arsenic dangling bond backed by two Ga atoms and one As atom, near an Al2O3/GaAs(001) (As-terminated) interface, 1.2 Å into the GaAs from interface 1, the upper As-terminated (001) face of GaAs against Al2O3, total charge 0, reaction: As-H → bare As + H in a nearby bond; r2SCAN (remark: one path at one site in one model; the products have a lower arrangement; not checked against measurements); reverse barrier: 0.62 eV; reaction energy (final less initial state): 0.41 eV
Si dangling bond with two Si and one O back bonds near the Si(001)/HfSiO4 interface, 0.7 Å into the Si from interface 1, the upper (001) face of Si against HfSiO4, total charge 0, reaction: Si-H + HF → Si-F + H2; r2SCAN+rVV10 (remark: one path at one site in one model; not checked against measurements); forward barrier: 0.46 eV; reverse barrier: 1.44 eV; reaction energy (final less initial state): -0.98 eV
monoclinic HfO2 (#14), defect pair of a scandium-on-hafnium substitution and a sulfur-on-oxygen substitution (ScHf–SO), charge +3, at a 3-fold site of O, C1 symmetry; HSE06 at r2SCAN's lattice; mean distance from S to 2 O neighbours (for the defect's S): 1.628 Å
cubic Y2O3 (#206), defect pair of a vacancy on the oxygen sublattice and a nitrogen-on-oxygen substitution (VO–NO), charge +2, spin 1/2, about C1 symmetry, nucleus: O with 4 Y at 2.16 to 2.35 Å, 3.13 Å from the atom with the most spin; r2SCAN on HSE06 geometries; quadrupole coupling eQVzz/h of ¹⁷O: -1.08 MHz; net spin on the atom (in its Voronoi cell): 0.012 electrons
otherwise H-covered Ge(001)-2×1, reaction Si2H6(g) → SiH3* + SiH3* (dissociative adsorption; SiH3 goes to the Ge atom and SiH3 to the Sn atom) at neighbouring atoms of two dimers in one row (bare Ge and bare Sn), 2.56 nm² cell; transition-state theory on rev-vdW-DF2//r2SCAN+rVV10 (remark: r2SCAN+rVV10 missed its lab check on barriers; a lower path may exist); log10 of the rate of crossing the barrier in s⁻¹ (from the gas at 1 Torr, per free site, 300 °C): -1.6; log10 of the rate of crossing the barrier in s⁻¹ (from the gas at 1 Torr, per free site, 400 °C): -1.2; log10 of the rate of crossing the barrier in s⁻¹ (from the gas at 1 Torr, per free site, 500 °C): -0.9; log10 of the rate constant of crossing the barrier in s⁻¹ (from the adsorbed state, 300 °C): 6.0; log10 of the rate constant of crossing the barrier in s⁻¹ (from the adsorbed state, 400 °C): 6.8; log10 of the rate constant of crossing the barrier in s⁻¹ (from the adsorbed state, 500 °C): 7.4
reaction in which H2O2 keeps its own O–O bond while splitting the In–O bond of In(OH)2(H2O)–OSi(OH)3 (a cluster model of indium silicate) in water, 3 further explicit waters, etchant at 1 mol/L, a path on which the metal first binds the new group; LC-ωPBE-D3(BJ)/SMD//B3LYP-D4 (remark: this method missed its lab check; includes the metal's uptake of water; the metal may hold too few waters; forms with a further bridge, which can be much lower, were left out); Gibbs energy of the third intermediate relative to the separated reactants (with the bond whole and a new group other than water on the metal, 25 °C): 0.5 kJ/mol; Gibbs energy of the product complex relative to the separated reactants (25 °C): -6.9 kJ/mol
hexagonal BN, antisite boron on the nitrogen sublattice (BN), net spin 1 μB at charge +1 and 0 μB at charge 0; r2SCAN (remark: such values missed their lab check); relaxation energy (charge 0, from the geometry of charge +1): 1.27 eV
Al2SiO5/GaN(0001) interface with a nearby oxygen vacancy, 3.3 Å into the amorphous Al2SiO5 from interface 1, the Ga face, (0001), of GaN against Al2SiO5, at a site bonded to 2 Al + 1 Si, Fermi level at the VBM of GaN, against O2 molecules; HISS (remark: one site in one model; not checked against measurements); formation energy (charge +1): 4.53 eV; formation energy (charge 0): 6.68 eV
vapor-phase conversion of Ti(CH3)Cl3 to Ti(N(CH3)2)Cl3 by protonolysis with HN(CH3)2 (byproduct CH4); PW6B95-D3(BJ)//ωB97X-D3(BJ) (remark: the same calculation in ωB97M-V missed its lab check on activation energies); activation enthalpy at 298 K (from separated reactants, singlet path): 52.3 kJ/mol
bare anatase-phase TiO2 (101) substrate, N atom (bonded to H and 2 C, and to Ti of the surface) of intact adsorbed HNMe2, coverage 0.86 per nm²; PBEsol ΔSCF on r2SCAN+rVV10 geometries (remark: not checked against measurements); core-level N 1s binding-energy shift (relative to N bonded to H and 2 C in gaseous HNMe2): 0.48 eV
unsupported w-ZnO(0001) film (P6_3mc, 7 cation layers), 2×2 cell, with 2 × (OH⁻ added on the positive face and H⁺ added on the negative face), doped with 1 Mg for Zn per 36 Å² cell, dopants in the outermost cation layer at the polarization's negative face; LDA on r2SCAN+rVV10 geometries (remark: not checked against measurements); solution energy (taking up rock-salt MgO and giving off wurtzite ZnO): 0.275 eV per Mg
Si2N2O (#36), defect pair of antisite nitrogen on the oxygen sublattice and antisite nitrogen on the oxygen sublattice (NO–NO), charge -1, spin 1/2, about Cs symmetry, nucleus: N with 3 Si at 1.72 to 1.73 Å, 2.76 Å from the atom with the most spin, mean of 2 alike; HSE06 (remark: this charge is never the stable one); principal ¹⁴N hyperfine value (smallest in size): -0.05 MHz; principal ¹⁴N hyperfine value (middle in size): -0.18 MHz; principal ¹⁴N hyperfine value (largest in size): 4.98 MHz; core-polarization part of the isotropic ¹⁴N hyperfine coupling: -1.52 MHz
gaseous GaOCl, name: chlorooxogallium; binary-encounter-Bethe (BEB) theory on G0W0 levels//ωB97X-D3(BJ) (remark: not checked against measurements); total electron-impact ionization cross section at 100 eV: 7.77 Å²; total electron-impact ionization cross section at 200 eV: 6.50 Å²; total electron-impact ionization cross section at 500 eV: 4.11 Å²; total electron-impact ionization cross section at 1000 eV: 2.61 Å²
amorphous indium gallium oxide with an atomic In:Ga ratio of 3:1, O atom (bonded to 4 In; 2.75 Å from the defect) at interstitial H (charge -1; as H on metal; nearest metals In at 1.8 Å, In at 1.9 Å, In at 2.9 Å, In at 3.2 Å and In at 3.3 Å); LAK on r2SCAN geometries (remark: such values missed their lab check; a learned potential made the glass; usually not the lowest form at this charge); quadrupole coupling C_Q of ¹⁷O: 1.85 MHz
clean GaP(110), etch step ClF3(g) → Cl (on 1 P) + F (on 1 Ga and 1 P) + 2 F (each on 1 Ga), with the surface's Ga-P parted (ClF3 breaking its Cl-F bond), 1.25 nm² cell; r2SCAN+rVV10 (remark: not checked against measurements); reaction energy (from the separated reactants to the product): -8.12 eV
α-Al2O3, defect pair of a germanium-on-aluminum substitution and a chlorine-on-oxygen substitution (GeAl–ClO), charge -1, spin 1/2, about C1 symmetry, nucleus: O with 4 Al at 1.87 to 1.99 Å, 2.78 Å from the atom with the most spin, mean of 2 alike; HSE06; net p spin on the atom (in its PAW sphere): 0.026 electrons
decomposition of surface-bound CH3CH(CH3)OH to surface-bound CH3CH(CH2)OH and H on Ru(0001) with 4.9 coadsorbed C2H5 per nm², 1.02 nm² cell; RPBE//rev-vdW-DF2 (remark: the layer has a lower arrangement that the search missed; the search may have missed a lower arrangement of the layer; the reactant is unbound in this method, so this means little); activation barrier from the adsorbed reactant: 1.21 eV
third intermediate in the aqueous cleavage of the Si-N bond of Si(NH2)(OH)2-NH2 (a cluster model of silicon nitride) by HF with H3PO4, 3 further explicit waters, etchant at 1 mol/L, its parts already together, associative path; at this point: adduct; B3LYP-D4/C-PCM; Si-N distance (bond to the leaving group): 1.945 Å; Si-F distance (new bond): 1.635 Å; angle between the new bond and the bond to the leaving group: 87 degrees
the gas-phase ligand exchange NbHF4 + SiH4 → NbH2F3 + SiH3F; transition-state theory with Eckart tunneling on r2SCAN-D4//ωB97X-D3(BJ) (remark: not checked against measurements); log10 of the rate constant in cm³ molecule⁻¹ s⁻¹ (100 °C, high-pressure limit): -23.7; log10 of the rate constant in cm³ molecule⁻¹ s⁻¹ (200 °C, high-pressure limit): -21.5; log10 of the rate constant in cm³ molecule⁻¹ s⁻¹ (300 °C, high-pressure limit): -20.0; log10 of the rate constant in cm³ molecule⁻¹ s⁻¹ (400 °C, high-pressure limit): -18.9
formation of NH2* and H* from NH3* on the Rh(211) slab with EtCp preadsorbed at a surface density of 1.7 nm⁻², 1.78 nm² cell; rev-vdW-DF2 (remark: this method missed its lab check on clean surfaces' barriers; any barrier to entering the layer is left out); energy of the transition state relative to the gas-phase reactant: -0.04 eV
Cl-terminated Si(100)-(2×1) (one Cl per dimer atom), surface Si atom (bonded to Cl and 2 Si, and to C of the adsorbate; 1.8 Å below the adsorbate-free surface's top heavy atom) beside reacted HCHO (inserted into a surface Si-Si bond), coverage 0.85 per nm²; HSE06 ΔSCF on r2SCAN+rVV10 geometries (remark: other products may be lower); core-level Si 2p3/2 binding energy (from the vacuum level of the adsorbate-free surface, calibrated to one measured line): 105.95 eV; core-level Si 2p3/2 binding-energy shift (relative to the substrate's own line): 0.88 eV
gaseous MgCl(OiPr), name: chloro(isopropoxo)magnesium; binary-encounter-Bethe (BEB) theory on Hartree-Fock orbitals with an ωB97M-V threshold (remark: this method missed its lab check); peak total electron-impact ionization cross section: 15.5 Å²
non-crystalline In–Ga–Zn oxide with [In]:[Ga]:[Zn] = 2:1:2, O atom (bonded to 1 In, 1 Ga and 1 Zn; to 2 Ga and 1 Zn without the defect; 2.23 Å from the defect) at interstitial H (charge -1; as H on metal; nearest metals Ga at 1.6 Å, Ga at 1.9 Å, Zn at 3.1 Å, In at 3.1 Å and Ga at 3.4 Å); r2SCAN (remark: such values missed their lab check; a learned potential made the glass; usually not the lowest form at this charge; includes a lasting rearrangement of the glass); quadrupole coupling C_Q of ¹⁷O: 5.21 MHz; field-gradient asymmetry η: 0.23
α-PbO2-type TiO2 with 1 Bi for Ti and 1 F for O in 16 formula units, lowest arrangement found, stress-free, space group P1; r2SCAN+rVV10 (remark: not checked against measurements; the α-PbO2-type cell's phonons weren't tested); shortest lattice constant: 4.598 Å; middle lattice constant: 4.952 Å; longest lattice constant: 5.539 Å; volume per formula unit: 31.52 Å³; largest displacement from an ideal site: 0.45 Å